{"compound": "bare copper(111)", "system": "trihydrido(trimethylamine)aluminium adsorbed on a full inhibitor layer of butanethiol (bound by BuSH → C4H9S* + ½ H2; 6.1 per nm²), less one molecule per cell,, surface cell area 1.48 nm²", "method": "r2SCAN+rVV10", "remark": "it binds more strongly between the inhibitors", "minimum Al(molecule)–H(inhibitor) distance [Å]": 2.70, "height of the precursor Al atom above the topmost heavy atom of the undisturbed layer [Å]": 1.0, "Bader charge of the adsorbate [e]": 0.02}
{"compound": "bare ruthenium(0001)", "system": "triethylaluminium adsorbed on a full inhibitor layer of butanethiol (bound by BuSH → C4H9S* + ½ H2; 5.7 per nm²), surface cell area 1.57 nm²", "method": "r2SCAN+rVV10", "minimum Al(molecule)–H(inhibitor) distance [Å]": 2.36, "height of the precursor Al atom above the topmost heavy atom of the undisturbed layer [Å]": 2.7, "Bader charge of the adsorbate [e]": 0.00}
{"compound": "bare molybdenum(110)", "system": "triisobutylaluminium adsorbed on a full inhibitor layer of butanethiol (bound by BuSH → C4H9S* + ½ H2; 5.9 per nm²), surface cell area 1.54 nm²", "method": "r2SCAN+rVV10", "minimum Al(molecule)–H(inhibitor) distance [Å]": 2.73, "height of the precursor Al atom above the topmost heavy atom of the undisturbed layer [Å]": 2.9, "Bader charge of the adsorbate [e]": 0.01}
{"compound": "bare TiN(100)", "system": "trihydrido(trimethylamine)aluminium adsorbed on a full inhibitor layer of aniline (bound by aniline → C6H6N* + ½ H2; 4.5 per nm²), 1.78 nm² cell", "method": "r2SCAN+rVV10", "remark": "its electronic state is in doubt", "minimum Al(molecule)–H(inhibitor) distance [Å]": 3.24, "height of the precursor Al atom above the topmost heavy atom of the undisturbed layer [Å]": 3.8, "Bader charge of the adsorbate [e]": 0.00}